First-principles data

formula, symmetry, system, method, remark, result
Fe6NiPt, "P4/mmm, No. 123", -, PET-OMat-S (machine-learned potential), doubtful: it relaxed to a cell whose proportions differ from the given one's by over 8%, B_0 135 GPa
Au2NiPd2Pt3, "Fmm2, No. 42", +1.5% equibiaxial strain in (010), PBE, -, cell parameter a 5.618 Å; b 9.264 Å; unit-cell edge length c 9.782 Å; density 16.32 g/cm³; nearest-neighbor distance averaged over all atoms 2.765 Å; minimum first-shell distance around Ni 2.720 Å
Hf4Hg3O12Sn, "Im-3, No. 204", -, HSE06@PBE, -, calculated electronic band gap 3.2 eV
K2Mn3O4, "C2/c, No. 15", -, PBE+U, -, cell parameter a 15.31 Å; b 6.674 Å; unit-cell edge length c 5.949 Å; conventional unit cell angle β 103.9 °